- ilmenite LiNbO$_3$, +1% biaxial strain in the (11-20) plane: CHGNet 0.3.0 (machine-learned potential) strain energy 0.609 meV atom⁻¹, avg. in-plane stress (+ = tension) 0.874 GPa
- HgHfPd in P4/nmm: SevenNet-l3i5 (machine-learned potential) (remark: without LO-TO splitting) highest optical phonon frequency at Γ 157 cm⁻¹
- Ca$_2$ZnO$_3$ in P$\bar{3}$m1: r2SCAN+D4 electron effective mass m* 0.41 m₀
- Rb$_4$GaI$_5$ in I4: MACE-MPA-0 (machine-learned potential) (remark: without LO-TO splitting) highest optical phonon frequency at Γ 108 cm⁻¹
- Au$_2$MgSiSe$_2$Te$_2$ in C2: AM05 ΔE$_f$ -0.23 eV atom⁻¹
- YAlPAs in R3m: DFT (PBEsol) computed minimum direct energy gap 1.425 eV
- Ga6PN3Sb2 in Cm: SevenNet-0 (machine-learned potential) incompressibility 40 GPa
- Ca$_3$MgCu$_2$ in P4/mmm: DFT (PBEsol) (remark: without LO-TO splitting) highest optical phonon frequency at Γ 209 cm⁻¹